First-principles data

Within HSE06 hybrid DFT, substitutional nitrogen on the oxygen site adjacent to substitutional nitrogen on the oxygen site in bixbyite indium oxide (Ia3̄, No. 206) (charge +1, spin 1/2, about C2 symmetry, nucleus: In with 5 O at 2.11 to 2.24 Å and 1 N at 2.30 Å, 2.3 Å from the atom with the most spin, mean of 2 alike) is found to have a ¹¹⁵In nuclear quadrupole coupling constant of -115 MHz, a quadrupolar asymmetry parameter ηQ of 0.73, a net unpaired spin inside the atomic Voronoi polyhedron of 0.002 electrons, a s-orbital spin population in the atom's PAW sphere of -0.001 electrons, an atomic p spin population ρp (PAW sphere) of 0.001 electrons and an integrated d spin density inside the atomic PAW sphere of 0.002 electrons.
Within HSE06 (partly with r2SCAN force constants) + T-matrix and Boltzmann transport, substitutional germanium on the aluminum site in α-alumina (R3̄c, No. 167) (charge -1, no free-carrier scattering, 1e20 defects/cm³) (remark: the same calculation in r2SCAN missed its lab check on dopants that give free carriers; the defect's scattering is probably a little low) is found to have an average phonon-defect scattering rate at 2 THz due to force-constant changes only of 0.67 ns⁻¹, an average phonon-defect scattering rate at 3 THz due to force-constant changes only of 3.6 ns⁻¹, an average phonon-defect scattering rate at 4 THz due to force-constant changes only of 14 ns⁻¹, an average phonon-defect scattering rate at 6 THz due to force-constant changes only of 150 ns⁻¹, an average phonon-defect scattering rate at 8 THz due to force-constant changes only of 160 ns⁻¹ and an average phonon-defect scattering rate at 12 THz due to force-constant changes only of 190 ns⁻¹.
Substitutional sulfur on the oxygen site adjacent to the nitrogen interstitial in baddeleyite-type hafnium oxide (charge -3, on the O site with 3 Hf at 2.04 to 2.14 Å, atom: N with 4 Hf at 2.06 to 2.16 Å and 3 O at 2.41 to 2.59 Å, part of the defect) was studied in HSE06 ΔSCF on r2SCAN geometries (remark: such values missed their lab check), where its N 1s XPS chemical shift vs. N on the O site (q = -1) equals -0.63 eV.
polar orthorhombic (Pca21) HfO₂ with Lu on 12.5% of the cation sites and Nb on 12.5% of the cation sites (stress-free, one quasi-random Hf24Lu4Nb4O64 cell, uniform polarization reversal with oxygen crossing the cation planes, through Pbcm) was studied in r2SCAN+rVV10, where its average relative displacement of anions and cations on polarization reversal equals 0.687 Å and its path-averaged Z* per anion equals -2.03 e.
Within HSE06 hybrid DFT, a selenium-vacancy complex in diamond cubic silicon (Fd3̄m, No. 227) (charge -1, spin 1/2, about Cs symmetry, nucleus: Si with 4 Si at 2.36 to 2.38 Å, 6.22 Å from the atom with the most spin, mean of 2 alike) (remark: sensitive to the k-mesh; rough, as it's sensitive to the k-mesh; the isotropic part lacks core polarization) is found to have a ²⁹Si isotropic hf coupling (Axx + Ayy + Azz)/3 of -13.7 MHz and an anisotropic HF interaction constant b for ²⁹Si (defined by A∥ = a + 2b) of -1.88 MHz.
the reaction Ti(N(CH3)2)2(NH3)* → Ti(HN(CH3)2)(N(CH3)2)(NH2)* on N/Ti-terminated TiN(100) was studied in r2SCAN+rVV10//rev-vdW-DF2 (remark: the same calculation in rev-vdW-DF2 missed its lab check), where its activation energy from the adsorbed reactant equals 0.99 eV.
Within harmonic transition-state theory on optB88-vdW//rev-vdW-DF2, the ALD surface step N₂H₄* + Cl* → NH₂NH* + HCl* on Mo(110) with 5.3 nm⁻² of preadsorbed Cl (1.12 nm² cell) (remark: the same calculation in rev-vdW-DF2 missed its lab check on clean surfaces' barriers; an adsorbed state may be short-lived; the layer rearranges into a higher form than its reference, and a lower one may exist) is found to have a lg(k_rev/s⁻¹) at 300 °C, site-normalised, unit coverages of 9.7.
Within r2SCAN+rVV10 on rescaled rev-vdW-DF2 geometries, Sn in place of one Al atom 4.3 Å below the Al/Rh-terminated RhAl(110) surface (remark: the same calculation in rev-vdW-DF2 missed its lab check on pure metals) is found to have a substitutional energy of Sn at the Al site (reference states: crystalline α-Sn and Al) of 2.22 eV.
oxygen vacancy (V_O) close to the interface between amorphous SiO₂ and amorphous InGaZnO₄ (0.3 Å into the amorphous SiO2 from interface 1, at a site bonded to 1 In + 1 Si + 1 Zn, Fermi level at the VBM of amorphous InGaZnO4, against O2 molecules) was studied in r2SCAN meta-GGA (remark: one site in one model; not checked against measurements), where its formation energy of the defect with charge q = +1 equals 3.56 eV and its formation energy of the defect with charge q = 0 equals 5.03 eV.
The reaction N-H* + Mo(NtBu)2(NMe2)2 → N-Mo(NtBu)2(NMe2)* + HNMe2 (first ligand exchange) on β-Si₃N₄(0001) substrate with reactive-site densities of 6.0 NH₂/nm² and 6.0 NH/nm² (1.50 nm² cell) was studied in rev-vdW-DF2//r2SCAN+rVV10 (remark: r2SCAN+rVV10 missed its lab check on barriers; includes a rearrangement after desorption), where its overall energy barrier including desorption (largest rise from any state to a later one) equals 0.94 eV.
Within PBEsol ΔSCF on r2SCAN+rVV10 geometries, a Cl atom (bonded to Zr, and to Zn of the surface) of intact adsorbed ZrCl4 on clean amorphous InGaZnO₄ surface (coverage 0.86 per nm²) (remark: its lab check passed, but had no case like this; one small patch, and a learned potential made the glass) is found to have a Cl 2p3/2 BE (vs. E_vac of the adsorbate-free surface, one-point calibration to experiment) of 204.90 eV.
the process H₂O + Ge(OH)₂(GeH₃)₂ → GeH₄ + Ge(OH)₃(GeH₃) in the aqueous phase (undissociated molecules at 1 mol/L in pure water, no explicit solvent) was studied in r2SCAN-D4/SMD//B3LYP-D4 (remark: checked against only a few measurements), where its free energy of reaction ΔGr (T = 25 °C) equals -27.3 kJ mol⁻¹.
Within r2SCAN meta-GGA, Mo on Zr's site in ZrO2 (P42/nmc) is found to have a shortest Mo–O bond length, q = -1 of 2.10 Å and a magnitude of the Mo displacement from its lattice site for defect charge -1 of 0.00 Å.
Within scalar-relativistic Hartree-Fock, a single gas-phase pair of neutral V and Hf atoms (lowest electronic state found, relative to the separate atoms) (remark: not checked against measurements) is found to have an interaction potential at an internuclear distance of 0.3 Å of 9236.5 eV, an interaction potential at an internuclear distance of 0.35 Å of 6144.8 eV, an interaction potential at an internuclear distance of 0.4 Å of 4177.6 eV, an interaction potential at an internuclear distance of 0.45 Å of 2900.2 eV, an interaction potential at an internuclear distance of 0.5 Å of 2066.8 eV and an interaction potential at an internuclear distance of 0.6 Å of 1121.0 eV.
CHCCCHCHC(ads) → CCHCHC(ads) + CHC(ads) on O-covered Ir(211), initial O coverage 5.5 atoms nm⁻² (1.09 nm² cell) was studied in harmonic transition-state theory on r2SCAN+rVV10//rev-vdW-DF2 (remark: the same calculation in rev-vdW-DF2 missed its lab check on clean surfaces' barriers; the barrier may be far too high, as the top wasn't joined to the reactant; no saddle, as the path falls straight to the products), where its lg(k_fwd/s⁻¹) at 200 °C equals 0.0, its lg(k_fwd/s⁻¹) at 300 °C equals 2.2, its lg(k_fwd/s⁻¹) at 400 °C equals 3.8 and its lg(k_rev/s⁻¹) at 300 °C, site-normalised, unit coverages equals -5.6.
Within RPBE//r2SCAN+rVV10, the reaction O-Hf(NEt2)3* → O-Hf(NHEt)(NEt2)2* + CH2=CH2 (alkene elimination; following O-H* + Hf(NEt2)4 → O-Hf(NEt2)3* + HNEt2; the grafted Hf is bonded to one O and one OH of the surface) on α-cristobalite SiO₂(101) with 4.9 single Si-OH groups per nm² (1.63 nm² cell) (remark: not checked against measurements) is found to have an activation barrier relative to an intermediate of 2.36 eV and a reverse barrier relative to an intermediate state of 1.23 eV.